Simulation summary

compound & symmetry & system & functional & remark & result \\
\hline
ordered Ga$_{0.5}$Al$_{1.5}$O$_3$ & P$\bar{1}$ & Al interstitial & r2SCAN, against HSE06's band edges & - & deepest defect level measured from the nearest band edge 1.98 eV \\
Cd2ZnS3 & Imm2 & Na on Cd's site & r2SCAN, against HSE06's band edges & - & deepest defect level measured from the nearest band edge 0.32 eV; acceptor charge transition level referenced to the VBM 0.32 eV \\
zinc-blende carborundum & - & Mn interstitial & r2SCAN, against HSE06's band edges & - & deepest defect level measured from the nearest band edge 0.88 eV \\
Ag$_6$GeO$_8$S & I4$_1$/amd & Ga-on-Ge substitution & r2SCAN, against HSE06's band edges & - & deepest defect level measured from the nearest band edge 0.21 eV; acceptor charge transition level referenced to the VBM 0.21 eV; classical capture barrier 0.17 eV; acceptor-related emission peak energy 0.37 eV \\
In6MoO12 & R-3 & interstitial Se & r2SCAN, against HSE06's band edges & - & deepest defect level measured from the nearest band edge 1.43 eV \\
Ca$_3$Si$_2$P$_4$ & P2$_1$/c & K-on-Ca substitution & a hydrogen-like model (on r2SCAN's band mass) & a hydrogen-like estimate & deepest defect level measured from the nearest band edge 0.05 eV; dopant acceptor ionisation energy from the valence-band edge 0.05 eV \\
AgNa$_4$Cl$_5$ & Immm & H interstitial & r2SCAN+rVV10, against HSE06's band edges & - & deepest defect level measured from the nearest band edge 2.09 eV; depth of the donor charge transition level from the CBM 2.09 eV; acceptor charge transition level referenced to the VBM 2.19 eV; formation energy of interstitial H⁺ with the Fermi level at the valence band maximum 0.43 eV \\
Pr3Si2O7Cl3 & P21 & interstitial H & r2SCAN+rVV10, against HSE06's band edges & 4f levels left out & deepest defect level measured from the nearest band edge 2.26 eV; depth of the donor charge transition level from the CBM 2.26 eV; acceptor charge transition level referenced to the VBM 4.12 eV; formation energy of interstitial H⁺ with the Fermi level at the valence band maximum -2.07 eV \\
ordered Sc$_{0.25}$Ga$_{0.75}$N & Cm & Sc interstitial & r2SCAN, against HSE06's band edges & - & deepest defect level measured from the nearest band edge 1.16 eV \\
AgBaP & P6$_3$/mmc & Pd-on-Ag substitution & a hydrogen-like model (on r2SCAN+rVV10's band mass) & a hydrogen-like estimate & deepest defect level measured from the nearest band edge 0.01 eV; dopant acceptor ionisation energy from the valence-band edge 0.01 eV \\
ordered Mg$_{0.8}$Cd$_{0.2}$Se & P3m1 & Li-on-Mg substitution & r2SCAN+rVV10, against HSE06's band edges & - & deepest defect level measured from the nearest band edge 0.52 eV; acceptor charge transition level referenced to the VBM 0.52 eV \\
ordered Sn$_{0.125}$Ge$_{0.875}$Te & R3m & O interstitial & r2SCAN+rVV10, against HSE06's band edges & - & deepest defect level measured from the nearest band edge 0.06 eV \\
CdAg$_2$SiTeSe$_3$ & Cm & Sb-on-Te substitution & r2SCAN+rVV10, against HSE06's band edges & - & deepest defect level measured from the nearest band edge 0.40 eV; depth of the donor charge transition level from the CBM 1.11 eV; dopant acceptor ionisation energy from the valence-band edge 0.81 eV \\
PrSbO$_4$ & P2$_1$/c & H interstitial & r2SCAN+rVV10, against HSE06's band edges & 4f levels left out & deepest defect level measured from the nearest band edge 0.56 eV; depth of the donor charge transition level from the CBM 0.56 eV; formation energy of interstitial H⁺ with the Fermi level at the valence band maximum -2.42 eV \\
Al$_2$InAs$_3$ & Cc & Na-on-In substitution & r2SCAN+rVV10, against HSE06's band edges & - & deepest defect level measured from the nearest band edge 0.85 eV \\
Bi$_3$ScBa$_3$ & Cmce & Ca-on-Sc substitution & r2SCAN+rVV10, against HSE06's band edges & - & deepest defect level measured from the nearest band edge 0.12 eV; E$_A$ − E$_V$ for Ca 0.12 eV \\